DFT-r2SCAN gives a Ga atom (bonded to 5 O; 3.59 Å from the defect) at an O vacancy holding two H (charge +2; as one H on metal and a hydroxyl; the missing O was bonded to 1 Ga and 3 Zn; nearest metals Zn at 1.8 Å, Zn at 1.9 Å, Zn at 2.7 Å, Ga at 3.1 Å and In at 3.4 Å) in amorphous InGaZnO4 (remark: such values missed their lab check; a learned potential made the glass) a nuclear quadrupole coupling constant C_Q of ⁷¹Ga of 22.8 MHz and an electric-field-gradient (EFG) asymmetry η of 0.33.
ωB97M-V//ωB97X-D3(BJ) predicts that cleavage of the SnH–NH2 bond in gas-phase SnH(NH2) (remark: not checked against measurements) has a bond strength (BDE, 0 K) of 3.17 eV.
r2SCAN+rVV10 gives AlMeCl2 adsorbed on bare NiAl(110) (adsorbed as the whole molecule, 1.08 per square nanometre) (remark: this method missed its lab check; counts from the monomer, though the vapour can be largely dimers) a binding energy to the surface (negative if bound) of -1.67 eV.
DFT-r2SCAN predicts that Ti at the Σ11 (332)[1-10] symmetric tilt grain boundary in bcc Mo (solute at its minimum-energy site, area per solute 0.93 nm²) has a r_min(Ti–Mo) measured from the solute of 2.70 Å, a Bader charge of solute Ti of 1.22 e and a Voronoi polyhedral volume of the Ti solute atom of 18.3 Å^3.
HISS gives a vacant C site near the SiO2/4H-SiC interface, SiO2 on both polar faces (6.4 Å into the 4H-SiC from interface 1, the Si face, (0001), of 4H-SiC against SiO2, at a site bonded to 4 Si, Fermi level at the VBM of 4H-SiC, against graphite) (remark: one site in one model; not checked against measurements) a formation energy (q = +2) of 1.40 eV, a formation energy (q = +1) of 3.31 eV, a formation energy (q = 0) of 5.28 eV, a formation energy (q = -1) of 8.40 eV and a formation energy (q = -2) of 11.58 eV.
LAK on r2SCAN geometries gives an In atom (bonded to 6 O at 2.10 to 2.38 Å) in amorphous In-Ga-Zn-O (In:Ga:Zn = 2:1:1) (pristine structure from quench run 7) (remark: such values missed their lab check, which had only other elements; a learned potential made the glass) a ¹¹⁵In NQCC (C_Q) of -242 MHz.
PBEsol on r2SCAN+rVV10 geometries predicts that a free-standing (001) slab of polar orthorhombic (Pca21) ZrO2 with 6 cation layers (polar axis ∥ c, H2O adsorbed on both sides (2 per side per 27 Å² cell), the positive side losing 1 H⁺ per cell to the negative side) (remark: not checked against measurements; sensitive to the arrangement of H) has a vacuum level offset ΔE_vac (positive polar face minus negative polar face) of 0.46 eV.
r2SCAN+rVV10//rev-vdW-DF2 predicts that NH2-covered Ir(211) (1.09 nm² surface supercell) has an adlayer formation energy per adsorbate at 0.9/nm², with gaseous NH3 and H2 as reference states of -1.43 eV, an adlayer formation energy per adsorbate at 3.7/nm², with gaseous NH3 and H2 as reference states of -1.17 eV, an adlayer formation energy per adsorbate at 5.5/nm², with gaseous NH3 and H2 as reference states of -0.98 eV, an adlayer formation energy per adsorbate at 7.3/nm², with gaseous NH3 and H2 as reference states of -0.75 eV, an adlayer formation energy per adsorbate at 9.1/nm², with gaseous NH3 and H2 as reference states of -0.57 eV and an adlayer formation energy per adsorbate at 11.0/nm², with gaseous NH3 and H2 as reference states of -0.47 eV.
DFT-r2SCAN gives P trapped at a vacancy of Ti in TiSi2 [Fddd] (P next to 7 Si and 4 Ti, one Si atom moved from its own site to a site of Ti, including the vacancy's formation, P taken from P2 gas, removed Ti referred to the pure element) (remark: not checked against measurements) a solution energy without ZPE correction of 3.29 eV and a zero-point-corrected energy of solution ΔE_sol of 3.32 eV.
r2SCAN + defect scattering theory predicts that Al_i in Al8 Mo3 [C2/m] (lattice parameter β = 101 deg) (remark: not checked against measurements; only the initial slope, as a whole at.% may add far less; may not be converged with the cell's size; a host atom left its site as it relaxed; another form has nearly the same energy) has a Δρ0,avg/c in the dilute limit of 19000 μΩ cm per at.%, a residual resistivity increase per at.% of defects along [100], dilute limit of 13900 μΩ cm per at.%, a specific residual resistivity along the b axis (dilute limit) of 24000 μΩ cm per at.% and a specific residual resistivity along the c axis (dilute limit) of 18600 μΩ cm per at.%.
PBE0-D3(BJ)//ωB97X-D3(BJ) gives the electron-attachment-induced cleavage of vapor-phase AlH2Cl into neutral AlH2 and the atomic chlorine anion (remark: not checked against measurements) a thermochemical reaction threshold ΔE(0 K) of 1.48 eV.
optB88-vdW//r2SCAN+rVV10 gives the reaction [CH3O]* + Mo(NtBu)2(NMe2)2 → NMe2* + [CH3O]Mo(NtBu)2(NMe2) (Mo(NtBu)2(NMe2)2 = bis(tert-butylimido)bis(dimethylamido)molybdenum) at a full inhibitor layer of trimethoxy(propyl)silane (bound by Si(nPr)(OMe)3 → SiC5H13O2* + CH3O*; 1.7 per nm²) on pristine TiN(100) (1.78 nm² surface unit cell) (remark: not checked against measurements; a higher saddle may lie on the way; an unconfirmed saddle) a transition-state level, with the zero of energy at the separated reactants of 0.94 eV.
LAK ΔSCF on r2SCAN geometries predicts that a Ga atom (neighbours O at 1.88, 1.88, 1.88, 2.05 and 2.10 Å; nearest metal Zn at 2.95 Å) in amorphous In-Ga-Zn-O (In:Ga:Zn = 2:2:1) (pristine structure from quench run 2) (remark: not checked against measurements; a learned potential made the glass) has a Ga 2p binding energy relative to the average for gallium in the defect-free film of 0.08 eV.
r2SCAN-D4/SMD//B3LYP-D4 with no outer waters gives the aqueous conversion of [Mn(C2H8N2)(H2O)4]²⁺ (octahedral, sextet, ligand bound by 2 amine N) to [Mn(C2H8N2)(H2O)3]²⁺ (trigonal bipyramidal, sextet, ligand bound by 2 amine N) (balanced by liquid water; ligand, in any protonation state: ethylenediamine) (remark: not checked against measurements) a standard Gibbs free energy change at 25 °C of 15.2 kJ mol⁻¹.
RPBE gives a single Ru atom adsorbed at a close-packed step of W(110) an energy at the lower step edge relative to the terrace of 0.004 eV.
HSE06 + Boltzmann transport with a constant mean free path predicts that Li4La3Ge4 [Immm] (r2SCAN structure, axes a < b < c) (remark: the same calculation in r2SCAN missed its lab check; so anisotropic that a polycrystal's value can lie far from the mean) has a Hall carrier density at 295 K from the absolute value of the average Hall coefficient of 0.827 ×10²² cm⁻³ and a μ_Hall/ℓ (T = 295 K, MFP ℓ in nm) of 2.13 cm²/(V s).